According to r2SCAN, Sc$_2$MgCu$_2$ (P4/mbm) has a formation energy from the elements of -0.23 eV per atom.

At the r²SCAN+rVV10 level, Nb$_2$HgZn$_5$ (P4/mmm) shows a formation energy from the elements of -0.11 eV per atom.

At the r2SCAN level, InAlO$_3$ (R-3) shows a formation energy from the elements of -2.53 eV per atom.

According to r2SCAN, NiRhAs (P4/nmm) has a formation energy from the elements of -0.43 eV per atom.